Calculated properties

[r²SCAN+rVV10] fluorinated bixbyite Y₂O₃(111) surface (3.1 bridging F/nm²), surface Y atom (bonded to 5 O, and to S of the adsorbate; 1.4 Å below the adsorbate-free surface's top heavy atom; one of 3 alike) beside reacted EtSH (split into C2H5S (on Y) and H (on O)), adsorbed at an areal density of 0.52/nm² (remark: other products may be lower): distance from Y to its nearest bonded O neighbour = 2.24 angstrom, longest Y–O bond length = 2.35 angstrom, surface–adsorbate Y–S bond length = 2.95 angstrom